Calculated properties

rhombohedral Pd4 S1 Se7 [R3] / PET-OMat-S (machine-learned potential) / atomic volume: 20.3 Å³/atom